At the vdW-DF2 level, the Al₂Co₂NiPt (110) surface (space group P4mm, No. 99) (7.9 Å thin film) shows a net magnetic moment μ of 0.3 Bohr magnetons per atom.
At the optB88-vdW level, Nb2Mn3Al (space group P63/mmc) shows a net magnetic moment μ of 0.3 Bohr magnetons per atom.
At the r²SCAN level, the (10-10) surface of FeB2 (space group P63/mmc) (9.6 Å film) shows a net magnetic moment μ of 0.2 Bohr magnetons per atom.
According to r²SCAN, the (001) surface of Ti6TaCo5 (space group Immm) (6.3 Å film) (remark: doubtful) has a net magnetic moment μ of 0.1 Bohr magnetons per atom.
At the PBEsol+SOC level, Y2V2O7 (space group C2/m) shows a net magnetic moment μ of 0.2 Bohr magnetons per atom.
At the r²SCAN level, GaMgPr (space group P6̄2m, No. 189) shows a net magnetic moment μ of 0.7 Bohr magnetons per atom.
According to HSE, the (100) surface of CdVO3 (space group Pnma) (7.1 Å film) has a net magnetic moment μ of 0.2 Bohr magnetons per atom.
At the BEEF-vdW level, FeCo3Ga4 (space group P4/mmm) shows a net magnetic moment μ of 0.2 Bohr magnetons per atom.
According to r²SCAN, a (110) film of TiVCoAl (about 8 Å thick) has a net magnetic moment μ of 0.8 Bohr magnetons per atom.
At the r²SCAN level, CdF₆NiRb₂ (space group Fm3̄m, No. 225) (remark: not the ground state) shows a net magnetic moment μ of 0.2 Bohr magnetons per atom.
According to HISS, the (110) surface of Fe3Pt2Pd (space group P4/mmm) (7.6 Å film) has a net magnetic moment μ of 1.9 Bohr magnetons per atom.
According to HSEsol, the (010) surface of AgSnCrSe3 (space group Cmcm) (14.4 Å film) has a net magnetic moment μ of 0.5 Bohr magnetons per atom.